Calculated properties

compound & symmetry & method & bulk modulus [GPa] \\
\hline
tetragonal La4Ti2MgZnN2 & I4/mmm & MACE-MPA-0 (machine-learned potential) & 70 \\
YCu3Al2 & P6/mmm & hybrid DFT (HSE06) & 100 \\
monoclinic Hf2MoVN2 & Pm & SevenNet-l3i5 (machine-learned potential) & 226 \\
orthorhombic PdNiSi2 & Pmm2 & DFT (PBEsol) & 179 \\
tetragonal Cs2MnI5Br & I4mm & PET-OMat-S (machine-learned potential) & 7 \\
monoclinic LiNb3O8 & C2/c & DFT (PBEsol) & 103 \\
hexagonal Pt5Sn & P-62m & HSEsol & 260 \\
tetragonal Ir3CuAl4 & P4/mmm & DFT (PBEsol) & 216 \\
CaHN & Pnma & DFT (PBEsol) & 66 \\
AlPO3Se & P1 & DFT (PBEsol) & 24 \\
orthorhombic Al4PAs3 & Amm2 & PET-OMat-S (machine-learned potential) & 71 \\
tetragonal Pd2Au2Al & I4/mmm & DFT (PBEsol) & 177 \\
CoAl7 & P2/m & MACE-MPA-0 (machine-learned potential) & 93 \\
orthorhombic LuWN3 & Ama2 & DFT (PBEsol) & 136 \\
cubic CaLiScIn & F-43m & PET-OMAD-S (machine-learned potential) & 41 \\
monoclinic Rh3PdGa2 & P2/m & SevenNet-l3i5 (machine-learned potential) & 183 \\
Fe5Ru & C2/m & MACE-MPA-0 (machine-learned potential) & 185 \\
ZrHfSn & P4/nmm & DFT (PBEsol) & 113 \\
TiGeTe & P4/nmm & MACE-MPA-0 (machine-learned potential) & 84 \\
trigonal GeAlSbSe & P3m1 & SevenNet-0+D3(BJ) (machine-learned potential) & 44 \\
LaAlCO & R-3m & DFT (PBEsol) & 138 \\
trigonal K6O2S & P-31m & DFT (PBEsol) & 18 \\
trigonal CdZn5S4Se2 & P3m1 & PET-MAD-S 1.6 (machine-learned potential) & 67 \\
ZrRu6P4 & P-6m2 & PET-OMAD-S (machine-learned potential) & 250 \\